AuIn4 in No. 68
functional: r²SCAN
N(E_F): 0.40 per eV per atom

cassiterite (tin dioxide)
functional: HSE06
calculated energy gap: 2.8 eV
experiment: band gap 3.6 eV (rutile, direct, low temperature)

Y6Ni2Ga in No. 71
functional: r²SCAN
width of the energy range where the principal components of Re ε differ in sign: 0.00 eV
avg. Im ε_inter for λ from 800 to 2500 nm: 37

CsNaCoBr4 in P21/m
functional: r2SCAN+U+rVV10
nearest-neighbour bond length d(Co–Br): 2.38 Å
nearest-neighbour bond length d(Na–Br): 2.86 Å
nearest-neighbour bond length d(Cs–Br): 3.45 Å